- SiSeS [Cmmm, no. 65], temperature: 600 K: r2SCAN+rVV10 frequency below which phonons contribute 50% of κL in 100 nm grains 92 cm⁻¹, frequency below which phonons contribute 90% of κL in 100 nm grains 379 cm⁻¹
- La15GdO24 [C2, no. 5], temperature: 600 K: r²SCAN frequency below which phonons contribute 50% of κL in 100 nm grains 51 cm⁻¹, frequency below which phonons contribute 90% of κL in 100 nm grains 118 cm⁻¹
- RhVO4 [Cmcm, no. 63], temperature: 600 K: r²SCAN frequency below which phonons contribute 50% of κL in 100 nm grains 101 cm⁻¹, frequency below which phonons contribute 90% of κL in 100 nm grains 274 cm⁻¹
- perovskite TmVO3, temperature: 300 K: r2SCAN+U frequency below which phonons contribute 50% of κL in 100 nm grains 77 cm⁻¹, frequency below which phonons contribute 90% of κL in 100 nm grains 321 cm⁻¹
- MgFeRhO4 [P4_122, no. 91], temperature: 600 K: r2SCAN+U frequency below which phonons contribute 50% of κL in 100 nm grains 85 cm⁻¹, frequency below which phonons contribute 90% of κL in 100 nm grains 161 cm⁻¹
- BiBO3 [P21/c], at 300 K: r²SCAN frequency below which phonons contribute 50% of κL in 100 nm grains 54 cm⁻¹, frequency below which phonons contribute 90% of κL in 100 nm grains 300 cm⁻¹
- MgIn2Te4 [R-3m, no. 166], temperature: 300 K: r2SCAN+rVV10 frequency below which phonons contribute 50% of κL in 100 nm grains 40 cm⁻¹, frequency below which phonons contribute 90% of κL in 100 nm grains 65 cm⁻¹
- GaMoF6 [R-3, no. 148], temperature: 300 K: r2SCAN+U frequency below which phonons contribute 50% of κL in 100 nm grains 78 cm⁻¹, frequency below which phonons contribute 90% of κL in 100 nm grains 190 cm⁻¹